Q: What does r2SCAN+rVV10 give for TlIn3S5 (space group C2/m, monoclinic)?
A: The density is 5.52 g/cm³, the energy above competing phases is -7 meV/atom and the cohesive energy is 3.61 eV/atom.

Q: What does PBE give for Mg2Hf3Ta2O13 (space group P1, triclinic)?
A: The density is 8.56 g/cm³, the energy above competing phases is 72 meV/atom and the cohesive energy is 7.00 eV/atom.

Q: What does r²SCAN give for Na2CuF4 (space group P2_1/c, monoclinic)?
A: The density is 3.66 g/cm³, the energy above competing phases is -16 meV/atom and the cohesive energy is 3.88 eV/atom.

Task: estimate the r2SCAN+rVV10 result for Ba2ThTe4 (space group Cmmm).
Answer: density 5.18 g/cm³, energy above competing phases 70 meV/atom and cohesive energy 4.74 eV/atom

Task: estimate the r²SCAN result for Ba4Al5Ge3 (space group P-6m2, hexagonal).
Answer: density 4.26 g/cm³, energy above competing phases 10 meV/atom, cohesive energy 3.65 eV/atom and states at Fermi level 0.50 per eV per atom

Task: estimate the r2SCAN+rVV10 result for Ba2ZnF6 (space group I4/mmm, tetragonal).
Answer: density 5.67 g/cm³, energy above competing phases -6 meV/atom and cohesive energy 4.99 eV/atom

Q: What does r2SCAN+U+rVV10 give for VF4 (space group P2_1/c, monoclinic)?
A: The density is 3.49 g/cm³ and the energy above competing phases is -37 meV/atom.
In the lab, VF4 (P21/c) shows a density of 3.15 g/cm³ (293 K, pyknometry).

Q: What does PBE give for CuS (space group C2/m)?
A: The density is 4.91 g/cm³, the energy above competing phases is 92 meV/atom, the cohesive energy is 3.40 eV/atom and the states at Fermi level is 0.34 per eV per atom.
Measurements on CuS (P63/mmc) find a cohesive energy of 3.473 eV per atom (298.15 K, atomisation enthalpy at 298 K). Measurements on CuS (hexagonal, P63/mmc) find a density of 4.76 g/cm³ (298 K).

Q: What does r2SCAN+U give for 2H delafossite CuCrO2?
A: The density is 5.62 g/cm³ and the energy above competing phases is -53 meV/atom.

Q: What does r2SCAN+U give for Y2VMoO7 (space group Imma, orthorhombic)?
A: The density is 5.54 g/cm³, the energy above competing phases is 26 meV/atom and the states at Fermi level is 0.03 per eV per atom.

Task: estimate the r2SCAN+rVV10 result for IF5 (space group I4, tetragonal).
Answer: density 4.25 g/cm³, energy above competing phases 5 meV/atom and cohesive energy 2.71 eV/atom
In experiments on IF5 (C2/c), the density is 3.678 g/cm³ (273.15 K).

Task: estimate the r2SCAN+U result for Co9O10 (space group P-1, triclinic).
Answer: density 6.24 g/cm³